Simulation summary

r2SCAN ΔSCF on r2SCAN+rVV10 geometries gives a surface Si atom (bonded to 3 Si, and to N of the adsorbate; 1.7 Å below the adsorbate-free surface's top heavy atom) beside reacted Zr(NMe2)4 (split into C6H18ClN3Zr (with Cl from the slab, with no bond to the surface) and C2H6N (on Si)) on (2×1)-reconstructed Si(100) surface with each dimer atom capped by one Cl (coverage 0.85 × 10¹⁴ cm⁻²) (remark: its lab check passed, but had no case like this; other products may be lower) a Si 2p3/2 core-electron binding energy (CEBE) from the adsorbate-free substrate's vacuum level on a scale anchored to one measured line of 105.67 eV, a Si 2p3/2 relative binding energy (substrate line set to zero) of 0.75 eV, a Si 2p3/2 core-level shift excluding final-state screening, relative to the same line of the substrate of 0.57 eV and a final-state component of the Si 2p3/2 CLS (referenced to the substrate line) of 0.18 eV.
RPBE ΔSCF on r2SCAN+rVV10 geometries gives a surface Si atom (bonded to 2 Ni, and to O and N of the adsorbate; 0.3 Å above the adsorbate-free surface's top heavy atom) beside reacted NO (split into N (on Ni and Si) and O (on Si)) on bare Pnma-NiSi(010) (shortest cell edge along b) (coverage 0.89 × 10¹⁴ cm⁻²) (remark: its lab check passed, but had no case like this; the thin slab distorts; the surface is metastable, as it has a lower form; other products may be lower) a Si 2p3/2 core-level binding energy relative to EF (calibrated against one experimental peak) of 100.40 eV and a Si 2p3/2 relative binding energy (substrate line set to zero) of 0.72 eV.
PBEsol ΔSCF on r2SCAN+rVV10 geometries predicts that a surface Si atom (bonded to 3 O, and to C of the adsorbate; 1.4 Å below the adsorbate-free surface's top heavy atom) beside reacted MgCp2 (split into C5H5Mg (on O) and C5H5 (on Si)) on dehydrated a-SiO2 (strained, exposed Si sites, 1.4 free OH nm⁻²) (coverage 0.69 × 10¹⁴ cm⁻²) (remark: its lab check passed, but had no case like this; one small patch, and a learned potential made the glass; the surface is metastable, as it has a lower form; other products may be lower) has a Si 2p3/2 core-electron binding energy (CEBE) from the adsorbate-free substrate's vacuum level on a scale anchored to one measured line of 108.01 eV and a Si 2p3/2 relative binding energy (substrate line set to zero) of -0.56 eV.
PBEsol ΔSCF on r2SCAN+rVV10 geometries gives a Si atom (bonded to 3 H and N; one of 2 alike) of intact adsorbed trisilylamine on bare C54-TiSi2(001) (coverage 0.64 per nm²) (remark: its lab check passed, but had no case like this; the thin slab distorts; the surface is metastable, as it has a lower form; at best metastable, as a reacted form is lower; a bond of the surface opens) a Si 2p3/2 core-level binding energy relative to EF (calibrated against one experimental peak) of 101.33 eV and a Si 2p3/2 relative binding energy (substrate line set to zero) of 2.17 eV.
PBEsol ΔSCF on r2SCAN+rVV10 geometries predicts that a Si atom (bonded to 2 H and 2 Cl, and to N of the surface) of intact adsorbed SiH2Cl2 on Si3N4 (amorphous, 4.3 NH2 + 4.3 NH per nm²) (coverage 0.86 × 10¹⁴ cm⁻²) (remark: its lab check passed, but had no case like this; one small patch, and a learned potential made the glass; the surface is metastable, as it has a lower form) has a Si 2p3/2 core-electron binding energy (CEBE) from the adsorbate-free substrate's vacuum level on a scale anchored to one measured line of 105.74 eV and a Si 2p3/2 relative binding energy (substrate line set to zero) of 0.63 eV.
r2SCAN ΔSCF on r2SCAN+rVV10 geometries gives a Si atom (in C3H7Cl2Si; bonded to C and 2 Cl, and to 2 O of the surface) of the adsorbed product of the step O-H* + Si(nPr)Cl3 → O-Si(nPr)Cl2* + HCl on hydroxylated monoclinic HfO2(-111), with 2.3 terminal OH and 2.3 bridging OH per nm² (coverage 0.76 per nm²) (remark: its lab check passed, but had no case like this; the product may have lower forms) a Si 2p3/2 core-electron binding energy (CEBE) from the adsorbate-free substrate's vacuum level on a scale anchored to one measured line of 106.88 eV.
PBEsol ΔSCF on r2SCAN+rVV10 geometries gives a Si atom (bonded to O and 3 C) of intact adsorbed SiMe3(OMe) on bare CoSi2(111), ending in a Si-Co-Si trilayer (coverage 0.91 per nm²) (remark: its lab check passed, but had no case like this; the hole is probably overscreened in this small cell) a Si 2p3/2 core-level binding energy relative to EF (calibrated against one experimental peak) of 101.52 eV and a Si 2p3/2 relative binding energy (substrate line set to zero) of 1.94 eV.
HSE06 ΔSCF on r2SCAN+rVV10 geometries predicts that a surface Si atom (bonded to Si and Ge, and to 2 O of the adsorbate; 0.1 Å above the adsorbate-free surface's top heavy atom) beside reacted H2O2 (split into 2 × OH (on Si)) on Si0.5Ge0.5(100)-(2×1), with one H on each dimer atom (coverage 0.82 per nm²) (remark: one random arrangement of the alloy; other products may be lower) has a Si 2p3/2 core-electron binding energy (CEBE) from the adsorbate-free substrate's vacuum level on a scale anchored to one measured line of 105.56 eV and a Si 2p3/2 relative binding energy (substrate line set to zero) of 1.56 eV.